Calculated properties

Compound & Space group & System & Functional & Result \\
\hline
GeSi2N4 & Cc & neutral N vacancy (site 1 of 4), 28-atom cell & r2SCAN & net spin moment of the cell 1 μB; largest spin moment on one atom 0.150 μB \\
NiZnSn2 & #164 & Ag replacing Zn, 16.7% Ag doping, -2% biaxial strain in the (0001) plane & PBE & lattice constant a 4.156 Å; lattice constant c 5.204 Å; mean distance from the doped site to its 8 nearest neighbours 2.810 Å; change in volume per atom 1.244 % \\